Calculated properties

- gas-phase reaction SiH3Me + H2O → SiH3(OH) + CH4: r2SCAN-D4//PBE0-D3(BJ) molar enthalpy of reaction, Δ_rH_m, at 298 K -87.0 kJ/mol
- gas-phase reaction Pd(acac)2 + H2O → Pd(OH)(acac) + Hacac, acac: acetylacetonato: ωB97M(2)//PBE0-D3(BJ) (remark: not checked against measurements) molar enthalpy of reaction, Δ_rH_m, at 298 K 186.6 kJ/mol
- gas-phase reaction Y(NEt2)3 → YH(NEt2)2 + EtN=CHMe: CCSD(T)//PBE0-D3(BJ) (remark: not checked against measurements) molar enthalpy of reaction, Δ_rH_m, at 298 K 185.3 kJ/mol
- bimolecular gas-phase exchange TaBr5 + SiH2Cl2 → TaHBr4 + SiHBrCl2: CCSD(T)//ωB97X-D3(BJ) (remark: not checked against measurements) H(products) − H(reactants) at 298 K 28.8 kJ/mol
- gas-phase addition reaction of MoO2Br2 with NH3 giving MoO(NH2)(OH)Br2: PBE0-D3(BJ)//ωB97X-D3(BJ) (remark: not checked against measurements) H(products) − H(reactants) at 298 K 18.6 kJ/mol
- gas-phase reaction Sc(OMe)3 + H2O → Sc(OH)(OMe)2 + MeOH: r2SCAN-D4//PBE0-D3(BJ) (remark: not checked against measurements) molar enthalpy of reaction, Δ_rH_m, at 298 K 9.2 kJ/mol
- the gas-phase reaction SiH3(OiPr) → SiH4 + Me2CO: ωB97M(2)//PBE0-D3(BJ) (remark: not checked against measurements) molar enthalpy of reaction, Δ_rH_m, at 298 K 130.7 kJ/mol
- gas-phase reaction CH2CHNH2 → CH2CNH + H2: optB88-vdW//PBE0-D3(BJ) (remark: not checked against measurements) 298 K enthalpy of reaction 109.4 kJ/mol
- gas-phase ligand exchange Sc(MeCp)3 + AlH3 → ScH(MeCp)2 + AlH2(MeCp): PW6B95-D3(BJ)//ωB97X-D3(BJ) (remark: not checked against measurements) H(products) − H(reactants) at 298 K 30.2 kJ/mol
- gas-phase oxidative addition Ru(C2H5)Cp(CO) + CH3CH2I → Ru(C2H5)2CpI(CO): PBE0-D3(BJ)//ωB97X-D3(BJ) (remark: the same calculation in ωB97M-V missed its lab check on transition metals' reaction enthalpies) H(products) − H(reactants) at 298 K -38.8 kJ/mol
- gas-phase reaction CH3C(O)CHCCH2 → CH2CCHCO + CH3: r2SCAN+rVV10//PBE0-D3(BJ) (remark: not checked against measurements) 298 K enthalpy of reaction 335.1 kJ/mol
- gas-phase reaction Ir(iPr-amd)(cod) + NH3 → Ir(NH2)(cod) + HiPr-amd, cod: 1,5-cyclooctadiene, iPr-amd: N,N'-diisopropylacetamidinato: ωB97M-V//PBE0-D3(BJ) (remark: not checked against measurements; a species has a lower, rearranged form) molar enthalpy of reaction, Δ_rH_m, at 298 K 159.6 kJ/mol, Gibbs energy change on reaction at 298 K and 1 bar 138 kJ/mol, Gibbs energy change on reaction at 500 K and 1 bar 123 kJ/mol, Gibbs energy change on reaction at 700 K and 1 bar 107 kJ/mol